First-principles data

compound	symmetry	theory	remark	ΔE_mix vs. P4/mmm BaNb4O6 and P4/mmm BaTa4O6 [meV per atom]
tetragonal BaTaNb3O6	I4/mmm	vdW-DF-C09	doubtful: it includes the strain energy of another functional's geometry	-7.941
orthorhombic ordered BaTa2.5Nb1.5O6	Fmmm	TM	doubtful: it includes the strain energy of another functional's geometry	-4.736